Computed values

At the r2SCAN+U level, Ni2Fe3Nb(PO4)6 (R3) shows a formation energy of -2.26 eV per atom.
According to r2SCAN, IrSi3P2 (P1) has a formation energy of -0.43 eV per atom.
According to r2SCAN+rVV10, Ag3SbTe4 (Pmn21) has a formation energy of 0.00 eV per atom.
According to r2SCAN, Bi2ClF5 (Immm) has a formation energy of -2.35 eV per atom.
According to r2SCAN, Sr3Pd2Sn3 (C2/m) has a formation energy of -0.74 eV per atom.
According to r2SCAN, HoPdIn (P-62m) has a formation energy of -0.92 eV per atom.
According to r2SCAN, Y3MnFe8 (R3m) has a formation energy of 0.07 eV per atom.
At the r2SCAN level, Sc6MgAl3 (P21/m) shows a formation energy of -0.29 eV per atom.
According to r2SCAN+rVV10, CsNaTcCl6 (P-31c) has a formation energy of -1.61 eV per atom.
According to r2SCAN, CrPt12Ga3 (P4/mmm) has a formation energy of -0.42 eV per atom.
At the r2SCAN level, ScPd9Ag2 (P4/mmm) shows a formation energy of -0.31 eV per atom.
According to r2SCAN, HfNiPb (F-43m) has a formation energy of -0.40 eV per atom.